NiAl (Pm-3m), W on Al's site at the antiphase boundary on (112), with a shift of 1/2[11-1]
functional: DFT-r2SCAN
Bader charge on W at the site closest to the fault plane: -0.52 e
dNN(W), site closest to fault plane: 2.452 angstrom
Bader charge of W far from the fault: 0.40 e
dNN(W) far from the fault: 2.481 angstrom
relaxation volume at a bulk-like site far from the fault plane: 5.0 Å^3